| compound | symmetry | theory | result |
|---|---|---|---|
| monoclinic TiPd3Si3Ge | Pm | PBEsol | average distance d_avg from Pd to the 10 nearest atoms 2.717 Å |
| monoclinic PdPtGeSi | Cm | LDA | average distance d_avg from Pd to the 10 nearest atoms 2.675 Å; average distance d_avg from Pt to the 10 nearest atoms 2.673 Å |